DFT results

- CH3CHCH2 adsorbed on Ni(111): rev-vdW-DF2 change in zero-point energy upon adsorption -0.02 eV, q_ads (Bader) -0.20 e, change in work function due to adsorption of one adsorbate per 0.85 nm² -0.82 eV, highest unscaled harmonic adsorbate frequency ω_max 3001 cm⁻¹
- clean w-ZnO(10-10), reaction ZnCl2(en)* + 2 H* (on O) → Zn vacancy holding 2 H + ZnCl2(en)(g) (en = ethylenediamine) at a top Zn atom (originally bonded to 3 O), 1.34 nm² surface cell: rev-vdW-DF2//r2SCAN+rVV10 (remark: not checked against measurements; a state may be metastable) desorption energy (E_des) of the etch product 3.01 eV
- CN⁻ formation through loss of neutral CH2 in DEA to gaseous CH2CN, parent molecule: cyanomethyl radical: PBE0-D3(BJ)//ωB97X-D3(BJ) (remark: not checked against measurements) thermochemical onset at 0 K 2.24 eV
- amorphous In-Ga-Zn oxide (In:Ga:Zn = 2:1:2), In atom (bonded to 6 O at 2.05 to 2.63 Å), defect-free, quenched sample 3: LAK on r2SCAN geometries (remark: such values missed their lab check, which had only other elements; a learned potential made the glass) C_Q (e²qQ/h) of ¹¹⁵In -264 MHz
- reactant complex of the gas-phase reaction Al(CH3CH(CH3)O)(CH3)2 + Si(NH2)(OSiH3)3 → Al(NHSi(OSiH3)3)(CH3CH(CH3)O)(CH3) + CH4, singlet; second reactant: a molecular model of an amino group on oxide; surface modeled: silicon oxynitride: ωB97M-V//ωB97X-D3(BJ) (remark: not checked against measurements) H(298 K) − ΣH(free reactants, 298 K) -113.6 kJ/mol
- H-terminated Si(100)-(2×1), one H per dimer atom, after substituting I for 1.7 H per nm², 1.18 nm² surface cell: r2SCAN+rVV10 average Bader charge, before surface modification, on surface Si atoms that receive 1 added I 0.68 e, mean net atomic charge (Bader) after modification, surface Si with 1 added I neighbours 0.35 e, initial mean bond distance to back-bonded Si neighbors, intact bonds, for surface Si that takes up 1 added I 2.373 Å, d_bb(Si–Si), mean over intact back bonds, after modification, surface Si bonded to 1 added I 2.372 Å
- hafnon (hafnium(IV) silicate), Si-site vacancy (V_Si), charge -1, spin 1/2, about C1 symmetry, nucleus: Hf with 8 O at 1.95 to 2.36 Å, 4.26 Å from the atom with the most spin: HSE06 hybrid DFT (remark: the isotropic part lacks core polarization) A_iso(¹⁷⁷Hf) 6.57 MHz, ¹⁷⁷Hf anisotropic hyperfine parameter b (A∥ = a + 2b) 0.59 MHz
- amorphous In-Ga oxide (In:Ga = 3:1), O atom (bonded to 3 In and 1 Ga; 2.88 Å from the defect) at interstitial H (charge +1; as a hydroxyl; nearest metals In at 2.4 Å, Ga at 2.7 Å, In at 2.7 Å, In at 2.8 Å and In at 2.9 Å): r2SCAN meta-GGA (remark: such values missed their lab check; a learned potential made the glass) oxygen-17 quadrupolar coupling C_Q 1.56 MHz, quadrupolar asymmetry parameter η_Q 0.82
- amorphous InGaZnO4 of low density (4.75 g/cm³), Zn atom (bonded to 3 O at 1.81 to 2.01 Å), defect-free, quenched sample 8: LAK on r2SCAN geometries (remark: such values missed their lab check; a learned potential made the glass; the sign means little, as η is near 1) ⁶⁷Zn quadrupole coupling C_Q (eQV_zz/h) -45.9 MHz
- elementary reaction *Al(acac)I2 → *Al(acac)I + *I over Al/Rh-terminated RhAl(110), acac: acetylacetonate: r2SCAN+rVV10//rev-vdW-DF2 (remark: the same calculation in rev-vdW-DF2 missed its lab check; an adsorbate has partly split; the barrier may be too low, as DFT didn't follow the whole path) E_TS − E_IS, with the adsorbed reactant as initial state 0.20 eV
- bare Co(0001) surface, full inhibitor layer of (dimethylamino)trimethylsilane (bound by SiMe3(NMe2) → SiC5H14N* + ½ H2), 1.47 nm² surface unit cell, packing density 2.0 molecules/nm²: r2SCAN+rVV10 surface work function 2.92 eV
- amorphous SiO2 with a surface Si-CH3 density of 4.1 nm⁻², etch step (*O)3Si(CH3) + HF(g) + HF(g) → (*O)2SiF(CH3) + *OH + HF(g) (HF breaking the Si-O back bond, with a second HF as the proton's relay), Si center with bond distances of 1.62, 1.64 and 1.67 Å to O and 1.85 Å to C before reaction, 1.62 Å bond cleaved, 1.45 nm² simulation cell: HSE06-D3(BJ)//r2SCAN+rVV10 with a ωB97M-V cluster correction (remark: not checked against measurements; one patch of a glass that a learned potential made; one site of one small amorphous model) pre-reaction coadsorption energy of the two molecules (negative values indicate binding) -0.82 eV
- copper (Fm-3m, cubic), compression ∥ [110], all other σ_ij = 0: r2SCAN meta-GGA strain energy at 0.8% compressive strain 0.4 meV per atom, strain energy at 2% compressive strain 2.6 meV per atom, strain energy at 4% compressive strain 11.6 meV per atom, strain energy at 6% compressive strain 29.3 meV per atom
- rhombohedral LaAlO3 (R-3c), vacancy of O, charge 0, atom: O with 2 Al at 1.90 to 1.92 Å and 4 La at 2.55 to 2.80 Å, 2.7 Å from the defect: r2SCAN meta-GGA (remark: the vacancy's electrons may be shared out unevenly) ground-state Bader charge of O -1.57 e, change in O Bader charge relative to the perfect crystal -0.02 e
- Pd5Al3 (Pbam, orthorhombic), r²SCAN meta-GGA geometry, axes labelled b, a, c from longest to shortest: r2SCAN + Boltzmann transport with a constant mean free path (remark: not checked against measurements) three-axis-averaged transverse orbital Δρ/ρ(0) at Bℓ = 100 T nm (ℓ the mean free path) 2.6 %, three-axis-averaged transverse orbital Δρ/ρ(0) at Bℓ = 1000 T nm (ℓ the mean free path) 55 %, relative resistivity change from orbital motion in a longitudinal magnetic field, averaged over three axes at Bℓ = 100 T nm 1.7 %, relative resistivity change from orbital motion in a longitudinal magnetic field, averaged over three axes at Bℓ = 1000 T nm 25 %
- phenol adsorbed on bare NiSi(010), in the setting Pnma, whose b is the shortest axis, coverage 0.89 per nm², intact: r2SCAN+rVV10 (remark: the thin slab distorts; the surface is metastable, as it has a lower form) adsorbate net charge from Bader analysis -1.30 e, ΔWF on adsorption -1.02 eV